Q: What does r²SCAN give for AuSn4SeS2 in P2/m?
A: The electrons per atom (filled shells, Au 5d) is 9.6, the band centre from the Fermi level (filled shells, Au 5d) is -5.14 eV, the electrons per atom (filled shells, Sn 5s) is 1.8, the band centre from the Fermi level (filled shells, Sn 5s) is -6.58 eV, the electrons per atom (filled shells, Sn 5p) is 1.9 and the electrons per atom (filled shells, Se 4p) is 4.5.

Q: What does r²SCAN+rVV10 give for Sr3Rh2Bi4 in C2/m?
A: The electrons per atom (filled shells, Rh 4d) is 8.6, the band centre from the Fermi level (filled shells, Rh 4d) is -2.21 eV, the electrons per atom (filled shells, Bi 6s) is 1.8, the band centre from the Fermi level (filled shells, Bi 6s) is -11.14 eV, the electrons per atom (filled shells, Bi 6p) is 3.9 and the band centre from the Fermi level (filled shells, Bi 6p) is -2.75 eV.

Task: estimate the r²SCAN+rVV10 result for BaYAuTe3 in P2_1/m.
Answer: electrons per atom (filled shells, Ba 5p) 6.0, band centre from the valence band top (filled shells, Ba 5p) -13.71 eV, electrons per atom (filled shells, Y 4d) 1.9, electrons per atom (filled shells, Au 5d) 9.8, band centre from the valence band top (filled shells, Au 5d) -4.11 eV and electrons per atom (filled shells, Te 5s) 1.8

Task: estimate the r²SCAN result for PrNiIn4 in Cmcm.
Answer: electrons per atom (filled shells, In 5p) 2.0 and band centre from the Fermi level (filled shells, In 5p) -3.23 eV

Q: What does r²SCAN give for Cr4Mn2Al3C3 in C2/c?
A: The electrons per atom (filled shells, Cr 3d) is 5.1, the band centre from the Fermi level (filled shells, Cr 3d) is -2.52 eV, the electrons per atom (filled shells, Mn 3d) is 5.7, the band centre from the Fermi level (filled shells, Mn 3d) is -2.82 eV, the electrons per atom (filled shells, Al 3p) is 2.3 and the band centre from the Fermi level (filled shells, Al 3p) is -3.85 eV.

Q: What does r²SCAN+rVV10 give for ordered La3GeTe1.5S0.5 in C2/m?
A: The electrons per atom (filled shells, S 3p) is 4.6 and the band centre from the Fermi level (filled shells, S 3p) is -4.44 eV.

Q: What does r²SCAN+rVV10 give for C10H12Br6N4O in Fdd2?
A: The electrons per atom (filled shells, N 2p) is 3.7, the band centre from the valence band top (filled shells, N 2p) is -6.04 eV, the electrons per atom (filled shells, Br 4p) is 5.2 and the band centre from the valence band top (filled shells, Br 4p) is -1.32 eV.

Task: estimate the r²SCAN result for AuZn2 in I4/mmm.
Answer: electrons per atom (filled shells, Au 5d) 9.8, band centre from the Fermi level (filled shells, Au 5d) -5.25 eV, electrons per atom (filled shells, Zn 3d) 10 and band centre from the Fermi level (filled shells, Zn 3d) -7.82 eV

Q: What does r²SCAN give for HfZrFeRh in F-43m?
A: The electrons per atom (filled shells, Rh 4d) is 8.2 and the band centre from the Fermi level (filled shells, Rh 4d) is -3.44 eV.

Task: estimate the r²SCAN result for LaRuAl4Ge2 in P4/mmm.
Answer: electrons per atom (filled shells, La 5d) 2.1, band centre from the Fermi level (filled shells, La 5d) -3.10 eV, electrons per atom (filled shells, La 4f) 0.2, band centre from the Fermi level (filled shells, La 4f) -1.62 eV, electrons per atom (filled shells, Ru 4d) 7.8 and band centre from the Fermi level (filled shells, Ru 4d) -2.64 eV

Task: estimate the r²SCAN+rVV10 result for V4S9Br4 in P4/nmm.
Answer: electrons per atom (filled shells, V 3d) 3.8, band centre from the valence band top (filled shells, V 3d) -1.90 eV, electrons per atom (filled shells, S 3p) 4.2, band centre from the valence band top (filled shells, S 3p) -3.68 eV, electrons per atom (filled shells, Br 4p) 5.4 and band centre from the valence band top (filled shells, Br 4p) -2.56 eV

Q: What does r²SCAN give for Hf6CuAl2 in P-62m?
A: The electrons per atom (filled shells, Hf 5d) is 3.1, the band centre from the Fermi level (filled shells, Hf 5d) is -1.62 eV, the electrons per atom (filled shells, Cu 3d) is 9.5, the band centre from the Fermi level (filled shells, Cu 3d) is -4.11 eV, the electrons per atom (filled shells, Al 3p) is 2.4 and the band centre from the Fermi level (filled shells, Al 3p) is -2.32 eV.

Q: What does r²SCAN give for Ti3Ru4In in R-3m?
A: The electrons per atom (filled shells, In 5p) is 2.3 and the band centre from the Fermi level (filled shells, In 5p) is -3.21 eV.

Task: estimate the r²SCAN result for Ta5Ru6Zn in Cmmm.
Answer: electrons per atom (filled shells, Ta 5d) 3.8, band centre from the Fermi level (filled shells, Ta 5d) -3.72 eV, electrons per atom (filled shells, Ru 4d) 7.4, band centre from the Fermi level (filled shells, Ru 4d) -3.54 eV, electrons per atom (filled shells, Zn 3d) 10 and band centre from the Fermi level (filled shells, Zn 3d) -7.60 eV

Task: estimate the r²SCAN result for Ba2GaSi in Amm2.
Answer: electrons per atom (filled shells, Ba 5p) 6.0, band centre from the Fermi level (filled shells, Ba 5p) -14.00 eV, electrons per atom (filled shells, Ga 4s) 1.4, band centre from the Fermi level (filled shells, Ga 4s) -5.86 eV, electrons per atom (filled shells, Ga 4p) 2.8 and band centre from the Fermi level (filled shells, Ga 4p) -1.86 eV

Task: estimate the r²SCAN result for Ti3NiIr2Al3 in P-62m.
Answer: electrons per atom (filled shells, Al 3p) 2.5 and band centre from the Fermi level (filled shells, Al 3p) -3.39 eV

Task: estimate the r²SCAN result for AuInSn2 in Cmcm.
Answer: electrons per atom (filled shells, Au 5d) 9.6, band centre from the Fermi level (filled shells, Au 5d) -5.28 eV, electrons per atom (filled shells, In 5s) 1.5, band centre from the Fermi level (filled shells, In 5s) -4.68 eV, electrons per atom (filled shells, In 5p) 1.6 and band centre from the Fermi level (filled shells, In 5p) -3.96 eV

Q: What does r²SCAN give for Zr3NiIr2ZnGa2 in Amm2?
A: The electrons per atom (filled shells, Zr 4d) is 3.1, the band centre from the Fermi level (filled shells, Zr 4d) is -2.65 eV, the electrons per atom (filled shells, Ni 3d) is 8.9, the band centre from the Fermi level (filled shells, Ni 3d) is -1.93 eV, the electrons per atom (filled shells, Ir 5d) is 8.0 and the band centre from the Fermi level (filled shells, Ir 5d) is -3.18 eV.

Q: What does r²SCAN+rVV10 give for C9H10Br3NO in P-1?
A: The electrons per atom (filled shells, N 2p) is 3.5, the band centre from the valence band top (filled shells, N 2p) is -3.75 eV, the electrons per atom (filled shells, Br 4p) is 5.0 and the band centre from the valence band top (filled shells, Br 4p) is -2.24 eV.

Q: What does r²SCAN+rVV10 give for Ba2Pt4AgBi3 in P-4m2?
A: The electrons per atom (filled shells, Ba 5p) is 6.0, the band centre from the Fermi level (filled shells, Ba 5p) is -13.58 eV, the electrons per atom (filled shells, Pt 5d) is 9.2, the band centre from the Fermi level (filled shells, Pt 5d) is -2.93 eV, the electrons per atom (filled shells, Ag 4d) is 9.9 and the band centre from the Fermi level (filled shells, Ag 4d) is -4.46 eV.

Task: estimate the r²SCAN result for Zn4In2Ga5 in C2/m.
Answer: electrons per atom (filled shells, Ga 4s) 1.4, band centre from the Fermi level (filled shells, Ga 4s) -5.95 eV, electrons per atom (filled shells, Ga 4p) 2.4 and band centre from the Fermi level (filled shells, Ga 4p) -3.49 eV

Q: What does r²SCAN give for La3CO2 in P-3m1?
A: The electrons per atom (filled shells, O 2p) is 4.8 and the band centre from the Fermi level (filled shells, O 2p) is -4.88 eV.

Q: What does r²SCAN give for Rb2Ni2CoS4 in Fmmm?
A: The electrons per atom (filled shells, Rb 4p) is 6.0, the band centre from the valence band top (filled shells, Rb 4p) is -12.03 eV, the electrons per atom (filled shells, Ni 3d) is 8.7, the band centre from the valence band top (filled shells, Ni 3d) is -2.04 eV, the electrons per atom (filled shells, Co 3d) is 7.7 and the band centre from the valence band top (filled shells, Co 3d) is -2.13 eV.

Task: estimate the r²SCAN result for ScNi2Sn in P63/mmc.
Answer: electrons per atom (filled shells, Sc 3d) 2.0, band centre from the Fermi level (filled shells, Sc 3d) -2.46 eV, electrons per atom (filled shells, Ni 3d) 8.9, band centre from the Fermi level (filled shells, Ni 3d) -1.94 eV, electrons per atom (filled shells, Sn 5s) 1.4 and band centre from the Fermi level (filled shells, Sn 5s) -8.47 eV